formula	case	theory	remark	shift in the O K-edge absorption threshold with respect to the same atom without the defect [eV]	O K-edge XAS spectral centroid relative to that of the same atom in the absence of the defect [eV]
amorphous InGaZnO4	O atom (neighbours Ga at 1.85 Å (which has 4 O), Zn at 2.10 Å (4 O), Zn at 2.14 Å (5 O), In at 2.22 Å (4 O); 2.32 Å from the defect) at an O vacancy (charge 0; the missing O was bonded to 2 In, 1 Ga and 1 Zn; nearest metals In at 2.0 Å, In at 2.1 Å, Ga at 2.4 Å, Zn at 2.4 Å and In at 3.2 Å)	LAK with a full core hole on r2SCAN geometries	such values missed their lab check; a learned potential made the glass	-0.22	-0.48
amorphous multicomponent oxide with In, Ga and Zn cations in a mole ratio of 1:1:2	O atom (neighbours Ga at 1.82 Å (which has 4 O), In at 2.09 Å (5 O), In at 2.13 Å (5 O); 2.74 Å from the defect) at an O vacancy (charge +2; the missing O was bonded to 1 In and 2 Ga; nearest metals In at 2.2 Å, Ga at 3.0 Å, Ga at 3.0 Å, Zn at 3.1 Å and Ga at 3.4 Å)	r2SCAN with a full core hole	such values missed their lab check; a learned potential made the glass	-0.65	-0.11